H2O* → OH* + H* on θ-CuAl2(101) (Al/Cu-terminated) was studied in rev-vdW-DF2 (remark: not checked against measurements), where its reaction energy (each species adsorbed separately) equals -0.88 eV.

vacancy-compensated La-doped Pca2₁ HfO2, La on 12.5% of cation sites and vacancies on 3.12% of O sites (biaxially strained (+2%) (001) film, one Hf28La4O62 special quasi-random supercell, monodomain state, direction 1 the long axis and direction 3 the polar axis, with P measured from fluorite) was studied in GGA-PBEsol (remark: not checked against measurements; the polar phase is strongly distorted), where its elastic constant C11 equals 248 GPa, its elastic constant C22 equals 316 GPa, its elastic constant C33 equals 332 GPa, its elastic constant C23 equals 112 GPa, its elastic constant C13 equals 91 GPa and its elastic constant C12 equals 83 GPa.

gaseous Cu(hfac)2(C4H4N2) (C4H4N2 has SMILES c1cncnc1) (from the crystal with space group I41cd, 8 formula units per primitive cell) was studied in r²SCAN on an unrelaxed geometry taken from a crystal, where its energy of the S = 3/2 state relative to the S = 1/2 state equals 248 kJ/mol.

A Co-for-Al substitution in sapphire (alumina) (charge -1, spin 3/2, about C3 symmetry, nucleus: Al with 6 O at 1.89 to 1.93 Å, 2.7 Å from the atom with the most spin) was studied in DD-PBE0 on HSE06 geometries (remark: the isotropic part lacks core polarization), where its isotropic ²⁷Al hyperfine coupling a equals -0.24 MHz and its axial ²⁷Al hyperfine coupling b (A∥ = a + 2b) equals 0.95 MHz.

The reaction SiH(NMe2)3 → SiH(NMe2)2* + NMe2* (dissociative adsorption) on clean amorphous InGaZnO4 surface (1.16 nm² supercell) was studied in HSE06-D3(BJ)//r²SCAN+rVV10 (remark: one patch of a glass that a learned potential made), where its calculated gap of the thin slab with its surface states (before the step) equals 2.99 eV, its highest occupied level of the slab (before the step, relative to vacuum) equals -8.03 eV, its lowest unoccupied level of the slab (before the step, relative to vacuum) equals -5.04 eV, its calculated gap of the thin slab with its surface states (at the transition state) equals 1.84 eV and its calculated gap of the thin slab with its surface states (with the products adsorbed) equals 1.53 eV.

The removal of one surface atom as H2O(g) on restructured clean m-ZrO2(001) after adsorption of 8.4 HBr molecules per nm² (1.07 nm² surface cell) was studied in r²SCAN+rVV10 (remark: not checked against measurements; a rebuilt layer, which a real surface needn't reach; an upper bound), where its removal energy (at the easiest site found, with any ligands taken from the surface) equals 1.07 eV.

Within harmonic transition-state theory on rev-vdW-DF2, the conversion of adsorbed Mo(CH3)Cl3 and adsorbed hydrogen into adsorbed MoCl3 and adsorbed CH4 on Mo(111) (remark: this method missed its lab check on barriers; only an estimate, as no saddle converged; further bonds break past the saddle) is found to have a log10 of the forward rate constant in s⁻¹ (200 °C, per site at unit coverages) of 5.7, a log10 of the forward rate constant in s⁻¹ (300 °C, per site at unit coverages) of 7.1, a log10 of the forward rate constant in s⁻¹ (400 °C, per site at unit coverages) of 8.2 and a log10 of the backward rate constant in s⁻¹ (300 °C, per site at unit coverages) of 3.9.

O on N's site with added H near the interface of Al2O3 on GaN(0001) (6.2 Å into the GaN from interface 2, the N face, (000-1), of GaN against Al2O3) was studied in HSE (remark: one site in one model; one charge is only metastable; the passivant doesn't stay bonded at the defect; this method missed its lab check), where its transition level above valence band of GaN (+2/+1) equals 3.38 eV.

Within r²SCAN+rVV10, the reaction O-H* + O-Ta(NtBu)(NEt2)2* → (O)2Ta(NtBu)(NEt2)* + HNEt2 (later ligand exchange; following O-H* + Ta(NtBu)(NEt2)3 → O-Ta(NtBu)(NEt2)2* + HNEt2; the grafted Ta is bonded to one O and one OH of the surface) on hydroxylated hexagonal La2O3(0001), with 10.0 OH per nm² (1.20 nm² cell) (remark: may be largely strain; other bonds change too) is found to have a length of the new Ta-O bond in the product of 2.09 Å.

Be diffusion along the Rh(111)/Al-terminated α-Al2O3(0001) coincidence interface (3:1 coincidence cell, rotation angle 30°, Al2O3 strained by -2.2% and -2.2%) was studied in r²SCAN (remark: this method missed its lab check; an idealized interface; the cell's two interfaces act on each other across the thin layer), where its activation energy including any defect formation (along [-101]) equals 1.61 eV, its activation energy including any defect formation (along [1-21]) equals 1.61 eV, its activation energy in the easiest direction minus the bulk's equals -1.39 eV and its activation energy in the easiest direction minus the bulk's, plus the segregation energy equals -3.12 eV.

the reaction CH3CCH2* → CH3CCH* + H* on Si/Ti-terminated Ti5Si3(0001) was studied in harmonic transition-state theory on rev-vdW-DF2 (remark: this method missed its lab check on barriers; the program warned about an electronic state; no saddle, as the path falls straight to the products), where its log10 of the backward rate constant in s⁻¹ (300 °C, per site at unit coverages) equals -3.9.

Within r²SCAN+rVV10, a shorted FeCAP made of (111)-oriented Pca21 Hf0.5Zr0.5O2 and Ru(0001) electrodes (6 cation planes thick, ordered alloy, hcp Ru strained to fit the film, single domain, polarization counted from cubic fluorite, with Ga in place of all the outermost cations and 1/2 O removed for each outermost cation at its top interface, polarized toward the top interface, planes counted from the interface that the polarization points away from) (remark: not checked against measurements; an interface reacted) is found to have a density of states at the Fermi level in cation plane 1 of 0.081 per eV per cation, a density of states at the Fermi level in cation plane 2 of 0.0046 per eV per cation, a density of states at the Fermi level in cation plane 3 of 0.00022 per eV per cation, a density of states at the Fermi level in cation plane 4 of 0.00036 per eV per cation, a density of states at the Fermi level in cation plane 5 of 0.0095 per eV per cation and a density of states at the Fermi level in cation plane 6 of 0.060 per eV per cation.

Within rev-vdW-DF2, the band of the antisymmetric Hf-O stretch of O bonded to three Hf (mixed with the skeletal bend at Hf bonded to Cl and four O; Hf-O stretch of O bonded to two Hf; the 2nd highest in wavenumber of 3 such; one mode per cell) at the reacting site after the step O-H* + (O)2HfCl2* → (O)3HfCl* + HCl (earlier: HfCl4 binds at O-H and loses Cl as HCl, then the grafted group loses Cl as HCl to another O-H; one surface proton had also moved) on hydroxylated (001)-oriented monoclinic HfO2 surface with 7.6 × 10¹⁴ bridging OH/cm² (cell area 1.1 nm²) (remark: the product may have lower forms) is found to have a mean length of the stretching bonds of 2.097 Å.

Cl diffusing interstitially in cubic vanadium (V) (Im-3m) was studied in r²SCAN+rVV10 + harmonic transition-state theory on rescaled r²SCAN geometries and vibrations (remark: not checked against measurements; run without spin, though r2SCAN would give the crystal moments), where its log10 of the diffusivity in m²/s (100 °C) equals -16.3, its log10 of the diffusivity in m²/s (400 °C) equals -12.1, its log10 of the diffusivity in m²/s (800 °C) equals -10.1, its activation energy of diffusion (Arrhenius slope at 400 °C) equals 0.71 eV and its log10 of the diffusion prefactor D0 in m²/s (400 °C) equals -6.8.

Within r²SCAN, the Mn-H pair (Mn on Ir's site and interstitial H) in cubic iridium (Ir) (Fm-3m) (cell with 108 lattice sites, defect–defect distance 4.30 Å, 1 bridging host atom, H 6-fold coordinated to Ir) is found to have a magnetic moment of Mn of 3.54 μB and a magnetic moment of H of 0.00 μB.

Within r²SCAN, an O atom (bonded to 3 In and 1 Zn; 2.83 Å from the defect) at interstitial H (charge -1; as a hydroxyl; nearest metals In at 2.5 Å, In at 2.5 Å, Zn at 2.5 Å, In at 2.8 Å and In at 3.0 Å) in a-InGaZnO (In:Ga:Zn = 4:1:1) (remark: not checked against measurements; a learned potential made the glass; metals trap two of the electrons, and in HSE06 such forms are almost never as stable as charge +1; includes a lasting rearrangement of the glass; without the cell's charged background, about 0.2 eV higher per unit of positive charge; with the core hole its sign may differ) is found to have an initial-state O 1s binding-energy shift (relative to its element's mean in the defect-free film) of 0.20 eV and an initial-state O 1s binding-energy shift (relative to the same atom without the defect) of -0.02 eV.

Within HSE, an O interstitial neighboring a Ge-for-Y substitution in C-type yttrium oxide (lowest-energy configuration for each charge state) (remark: not checked against measurements) is found to have a relaxation volume (charge +2, Fermi level at the valence band top) of -2.5 Å³ and a relaxation volume (charge +2, Fermi level at the conduction band bottom) of 6.7 Å³.

A Ga atom (bonded to 4 O; 1.98 Å from the defect) at an O vacancy (charge 0; the missing O was bonded to 2 Ga and 1 Zn; nearest metals Ga at 1.4 Å, Zn at 1.9 Å, Ga at 2.0 Å, Ga at 3.3 Å and Ga at 3.4 Å) in amorphous Ga-Zn oxide (Ga:Zn = 1:1) was studied in HSE06 on r²SCAN geometries (remark: such values missed their lab check; a learned potential made the glass), where its quadrupole coupling C_Q of ⁷¹Ga equals 21.8 MHz.

The etch step (*Ge)2GeI2 → the surface without it + GeI2(g) (GeI2 leaving; once the site has reacted with 1 HI) on Ge(100)-(2×1):H with one H per dimer atom (1.28 nm² surface cell) was studied in r²SCAN+rVV10 (remark: its k-points omit Γ, so the gap may be too wide; the saddle may be that of another motion), where its calculated gap of the thin slab with its surface states (at the transition state) equals 0.46 eV.

The ligand transfer F* + SiCl2(CH3)2 → Cl* + SiFCl(CH3)2, which hands Cl to a top Pb atom (originally bonded to 7 F) on β-PbF2(111) (1.35 nm² cell) was studied in HSE06-D3(BJ)//r²SCAN+rVV10 (remark: r2SCAN+rVV10 missed its lab check on barriers; a barrierless path may exist; a lower path may exist), where its activation barrier (from the start of the path) equals 0.26 eV and its transition-state energy (relative to the separated reactants) equals -0.26 eV.

layered hexagonal ZnO with La donors on 4.17% of the cation sublattice and compensating metal-site vacancies on 2.08% of it, flat layers imposed (no applied stress, one SQS realization with cell contents Zn45La2O48) was studied in HSE06 on r²SCAN+rVV10 geometries (remark: this method missed its lab check), where its calculated band gap (counting any defect levels) equals 2.7 eV.

An O atom (bonded to 3 In and 1 Zn at 2.10 to 2.20 Å) in a-InGaZnO (In:Ga:Zn = 10:1:1) (non-defective cell, melt-quench realization 7) was studied in r²SCAN (remark: such values missed their lab check; a learned potential made the glass), where its quadrupole coupling C_Q of ¹⁷O equals 3.22 MHz and its field-gradient asymmetry η equals 0.48.

Within GGA-PBEsol, the band of the free N-H stretch of hydrogen-bonded NH2 bonded to Hf and Si (one mode per cell) at the reacting site before the step N-HfCl(NH2)2* + NH3 → N-Hf(NH2)3* + HCl (earlier: HfCl4 binds at N-H and loses Cl as HCl, then NH3 replaces the grafted group's Cl with NH2, releasing HCl (twice)) on β-Si3N4(0001) covered with NH2 (6.0 nm⁻²) and NH (6.0 nm⁻²) (cell area 1.5 nm²) (remark: such values missed their lab check in r2SCAN+rVV10) is found to have a harmonic wavenumber of 3370 cm-1.

Dissolved Be in cubic cobalt disilicide (CoSi2) (Fm-3m) (rich limits from the elemental reference phases or the onset of spontaneous vacancy formation, neglecting secondary compound phases) was studied in r²SCAN (remark: not checked against measurements), where its equilibrium activation energy of diffusion as an interstitial, from its most stable site (Co-rich) equals 2.57 eV and its equilibrium activation energy of diffusion as an interstitial, from its most stable site (Si-rich) equals 3.11 eV.

A Mn-for-Si substitution in orthorhombic disilicon dinitride oxide (Si2N2O) (Cmc2_1) (net spin moment: 4 μB for charge -1, 5 μB for charge -2) was studied in HSE, where its transition level above valence band (-1/-2) equals 3.79 eV and its transition level below conduction band (-1/-2) equals 2.81 eV.

Within HSE06-D3(BJ)//r²SCAN+rVV10, the etch step (*NH)Si(CH3)3 + H2O(g) → *NH2 + Si(CH3)3(OH)(g) (H2O breaking the last Si-N back bond) on α-cristobalite SiO2(101) slab terminated by 4.9 single Si–OH groups per nm² of surface (1.63 nm² surface cell) is found to have a lowest unoccupied level of the slab (after the step, with any gaseous product gone, relative to vacuum) of -1.21 eV.

the gas-phase dissociative ionization e⁻ + CrO2Et2 → CrO2Et⁺ + C2H5 + 2 e⁻ was studied in B2GP-PLYP-D3(BJ)//ωB97X-D3(BJ) (remark: not checked against measurements), where its thermochemical threshold energy at 0 K equals 10.78 eV.

Within HSE06 on r²SCAN geometries, an H atom (neighbours Ga at 1.53 Å (which has 3 O), In at 2.38 Å (5 O); nearest O at 2.40 and 2.57 Å) at an O vacancy holding one H (charge -1; as H on metal; the missing O was bonded to 2 In and 2 Ga; nearest metals In at 1.6 Å, In at 2.0 Å, Ga at 2.2 Å, Ga at 3.0 Å and Ga at 3.3 Å) in In-Ga-O in the amorphous phase (In:Ga at. ratio 2:1) (remark: such values missed their lab check, which had only other elements; a learned potential made the glass; it may ionize in a larger cell; metals trap two of the electrons, and in HSE06 such forms are almost never as stable as charge +1; includes a lasting rearrangement of the glass) is found to have a quadrupole coupling C_Q of ²H of 0.087 MHz and a field-gradient asymmetry η of 0.06.

A Ga atom (bonded to 5 O at 1.93 to 1.99 Å) in Ga-Zn-O in the amorphous phase (Ga:Zn at. ratio 5:1) (non-defective cell, melt-quench realization 4) was studied in r²SCAN (remark: such values missed their lab check; a learned potential made the glass), where its quadrupole coupling C_Q of ⁷¹Ga equals 22.8 MHz and its field-gradient asymmetry η equals 0.39.

the gas-phase protolysis SiCl(CH3)(NH2)2 + NH3 → SiCl(NH2)3 + CH4 was studied in ωB97X-D3(BJ), where its Si-N distance (new bond in the first product) equals 1.71 Å, its Si-N Mayer bond order (new bond in the first product) equals 1.23, its Hirshfeld charge on the Si in the first product equals 0.44 e, its H-C distance (new bond in the second product) equals 1.10 Å and its H-C Mayer bond order (new bond in the second product) equals 1.00.

A vacancy on the Ga sublattice neighboring a Sc-for-Ga substitution in wurtzite gallium nitride (lowest-energy configuration for each charge state) was studied in DD-r²SCAN (remark: the spin is unsure; not checked against measurements), where its relaxation volume (charge 0) equals 9.0 Å³, its slope of the formation energy with tensile biaxial strain in the (001) plane (charge 0) equals -230 meV/%, its slope of the formation energy with tensile strain under uniaxial stress along [100] (charge 0, minimum over orientations) equals -79 meV/% and its slope of the formation energy with tensile strain under uniaxial stress along [100] (charge 0, maximum over orientations) equals -76 meV/%.

Within BEEF-vdW on rescaled rev-vdW-DF2 geometries, subsurface interstitial N under the Co/Si-terminated CoSi(100) surface (1.3 N atoms/nm², most stable site 2.15 to 4.3 Å deep) (remark: the same calculation in rev-vdW-DF2 missed its lab check on pure metals; the clean slab may be magnetic) is found to have an absorption energy (N taken from gaseous NH3 minus 3/2 H2, negative if exothermic) of 3.31 eV.